Formula	Symmetry	Case	Method	Remark	Result
RhC₄N₂H₄Br₂	Cmmm	-	HISS	-	maximum atom-resolved spin moment 0.690 μB
InTlCl₆	C2	ε_biax = -3.6% in the (001) plane, all other strains zero	HSE06+BSE	-	binding energy of the lowest zero-momentum exciton 1.254 eV; energy of the first bright exciton 2.861 eV; RI at 589 nm (incl. excitons) 2.076
Sn₂RbKO₃	R3̄m	-	HSE06 hybrid DFT	-	calculated electronic band gap 1.77 eV
SbNi8CuSn2	P3m1	-	r2SCAN meta-GGA	-	mean atomic volume 12.7 Å3/atom
HfIn₂SiO₇	Cm	+1.6% strain applied along the [001] axis	DFT (PBEsol)	-	calculated electronic band gap 2.75 eV
AlHgBr₄	P1̄	-	r2SCAN+rVV10	-	hole eff. mass (directional harmonic avg.) 1.161 m0
VAg₂PO₆	C2/m	-	HSE06 hybrid DFT	-	shortest V–neighbor distance in the first coordination shell 1.609 Å; first-shell V bond distance (max.) 1.676 Å
ZrV₂MgO₆	R3	(101̄0)-layered antiferromagnetic order	DFT (PBEsol)	-	DOS within ~0.4 eV of EF 0.536 states/eV per atom; maximum atom-resolved spin moment 1.609 μB; energy relative to the solution obtained from ferromagnetic initial spins 30.91 meV per V atom
Al₂Hg₂Y	I4/mmm	-	GAM	-	lowest Γ-point phonon frequency excluding acoustic modes (imaginary reported as negative) 52.10 cm-1
Zr₂HfS₆	C2/m	-	MACE-MPA-0+D3(BJ) (machine-learned potential)	without LO-TO splitting	highest-frequency Γ mode without LO–TO splitting 330 cm-1
Ta5Mn4Co	P4/mmm	-	DFT (PBEsol)	-	near-EF spin polarization 16.54 %; Voigt–Reuss–Hill shear modulus 101.7 GPa; VRH Young's modulus 268.7 GPa; elastic constant C11 449.2 GPa; elastic constant C12 147.0 GPa; elastic constant C13 160.9 GPa
W2NbSe6	Cm	-	optB88-vdW	-	DOS within ~0.2 eV of EF 0.412 states/eV per atom